{"compound": "In3GaTe4", "space_group": "I-42m", "system": "(100) surface, 4.1 Å film", "method": "PBEsol", "mean distance to the nearest neighbour [Å]": 2.871, "distance between the film's outermost nuclei [Å]": 2.949, "shortest distance between two atoms [Å]": 2.663}
{"compound": "CGe4Si3", "space_group": "R3m", "system": "(11-20) facet, 9.4-Å-thick slab", "method": "r²SCAN", "mean distance to the nearest neighbour [Å]": 2.212, "distance between the film's outermost nuclei [Å]": 8.600, "shortest distance between two atoms [Å]": 1.844}
{"compound": "B2 NiMn", "space_group": "Pm-3m", "system": "(110) surface, 12.2 Å film", "method": "PBEsol", "mean distance to the nearest neighbour [Å]": 2.445, "distance between the film's outermost nuclei [Å]": 10.27, "shortest distance between two atoms [Å]": 2.369}
{"compound": "Ge2Si2TaW", "space_group": "Amm2", "system": "(010) facet, 7.0-Å-thick slab", "method": "PBEsol", "mean distance to the nearest neighbour [Å]": 2.588, "distance between the film's outermost nuclei [Å]": 5.192, "shortest distance between two atoms [Å]": 2.487}
{"compound": "CaISbSr", "space_group": "P4/mmm", "system": "(110) facet, 16.5-Å-thick slab", "method": "PBEsol", "mean distance to the nearest neighbour [Å]": 3.164, "distance between the film's outermost nuclei [Å]": 13.47, "shortest distance between two atoms [Å]": 3.163}
{"compound": "CSeTa2", "space_group": "Imm2", "system": "(010) facet, 9.7-Å-thick slab", "method": "PBEsol", "mean distance to the nearest neighbour [Å]": 2.292, "distance between the film's outermost nuclei [Å]": 8.496, "shortest distance between two atoms [Å]": 2.099}
{"compound": "aluminum (Al)", "system": "(10-10) surface slab, thickness ~7 Å, Ag replacing the outermost Al atoms", "method": "PBE", "mean distance to the nearest neighbour [Å]": 2.807, "height between the outermost atoms [Å]": 5.299, "distance from a replaced site to the nearest atom of the rest of the film [Å]": 2.805}
{"compound": "Cs2NiO2", "space_group": "I4/mmm", "system": "(110) surface, 6.2 Å film", "method": "PBEsol", "mean distance to the nearest neighbour [Å]": 2.185, "distance between the film's outermost nuclei [Å]": 3.145, "shortest distance between two atoms [Å]": 1.686}
{"compound": "titanium mononitride (TiN)", "system": "(110) facet, 4.5-Å-thick slab", "method": "PBEsol", "mean distance to the nearest neighbour [Å]": 2.046, "distance between the film's outermost nuclei [Å]": 2.937, "shortest distance between two atoms [Å]": 2.000}
{"compound": "lanthanum rhodium germanide (LaRhGe3)", "space_group": "I4mm", "system": "(100) facet, 4.4-Å-thick slab", "method": "r²SCAN", "mean distance to the nearest neighbour [Å]": 2.611, "distance between the film's outermost nuclei [Å]": 2.639, "shortest distance between two atoms [Å]": 2.448}
{"compound": "ordered In0.5Ga0.5N", "space_group": "R3m", "system": "(11-20) facet, 8.5-Å-thick slab", "method": "PBE", "mean distance to the nearest neighbour [Å]": 1.977, "distance between the film's outermost nuclei [Å]": 7.171, "shortest distance between two atoms [Å]": 1.876}
{"compound": "chromium tantalate (CrTaO4)", "space_group": "Cmmm", "system": "(100) facet, 9.7-Å-thick slab", "method": "PBEsol", "mean distance to the nearest neighbour [Å]": 1.909, "distance between the film's outermost nuclei [Å]": 8.815, "shortest distance between two atoms [Å]": 1.813}
{"compound": "ZrTaC2", "space_group": "R-3m", "system": "(10-10) surface, 5.6 Å film", "method": "PBEsol", "mean distance to the nearest neighbour [Å]": 2.071, "distance between the film's outermost nuclei [Å]": 4.434, "shortest distance between two atoms [Å]": 1.988}
{"compound": "4H-zinc sulphide", "space_group": "P63mc", "system": "(11-20) facet, 3.8-Å-thick slab", "method": "PBE", "mean distance to the nearest neighbour [Å]": 2.265, "distance between the film's outermost nuclei [Å]": 2.231, "shortest distance between two atoms [Å]": 2.264}
{"compound": "β-Y2Si2O7", "space_group": "C2/m", "system": "(110) surface, 10.7 Å film", "method": "PBEsol", "mean distance to the nearest neighbour [Å]": 1.737, "distance between the film's outermost nuclei [Å]": 9.619, "shortest distance between two atoms [Å]": 1.619}
{"compound": "tantalum monoboride (TaB)", "space_group": "Fm-3m", "system": "(001) facet, 9.2-Å-thick slab", "method": "PBE", "mean distance to the nearest neighbour [Å]": 2.250, "distance between the film's outermost nuclei [Å]": 7.189, "shortest distance between two atoms [Å]": 2.209}
{"compound": "ZrNCl", "space_group": "R-3m", "system": "sheet, 2 layers", "method": "PBE+D3(BJ)", "mean distance to the nearest neighbour [Å]": 2.336, "height between the outermost atoms [Å]": 15.44, "mean spacing of the layers [Å]": 9.200}
{"compound": "gallium antimonide (GaSb)", "system": "(110) surface slab, thickness ~9 Å, As replacing the outermost Sb atoms", "method": "LDA", "mean distance to the nearest neighbour [Å]": 2.500, "height between the outermost atoms [Å]": 6.498, "distance from a replaced site to the nearest atom of the rest of the film [Å]": 2.445}
{"compound": "intermetallic PtRu2GaAl2", "space_group": "Cmmm", "system": "(100) facet, 10.6-Å-thick slab", "method": "PBE", "mean distance to the nearest neighbour [Å]": 2.591, "distance between the film's outermost nuclei [Å]": 8.869, "shortest distance between two atoms [Å]": 2.571}
{"compound": "ordered AlSe0.5S0.5", "space_group": "Pmn21", "system": "(100) facet, 11.2-Å-thick slab", "method": "PBE", "mean distance to the nearest neighbour [Å]": 2.305, "distance between the film's outermost nuclei [Å]": 9.892, "shortest distance between two atoms [Å]": 2.171}
{"compound": "NiAl3", "space_group": "C2/m", "system": "(010) surface, 4.2 Å film", "method": "PBEsol", "mean distance to the nearest neighbour [Å]": 2.589, "distance between the film's outermost nuclei [Å]": 3.003, "shortest distance between two atoms [Å]": 2.435}
{"compound": "manganese ditelluride (MnTe2)", "space_group": "Fd-3m", "system": "(001) facet, 5.5-Å-thick slab", "method": "PBE", "mean distance to the nearest neighbour [Å]": 2.610, "distance between the film's outermost nuclei [Å]": 3.237, "shortest distance between two atoms [Å]": 2.602}
{"compound": "CNTi2", "space_group": "Cmmm", "system": "(010) facet, 4.2-Å-thick slab", "method": "r²SCAN", "mean distance to the nearest neighbour [Å]": 2.071, "distance between the film's outermost nuclei [Å]": 2.230, "shortest distance between two atoms [Å]": 2.034}
{"compound": "SnGeO4", "space_group": "P21/c", "system": "(010) surface, 7.0 Å film", "method": "PBEsol", "mean distance to the nearest neighbour [Å]": 1.896, "distance between the film's outermost nuclei [Å]": 6.664, "shortest distance between two atoms [Å]": 1.824}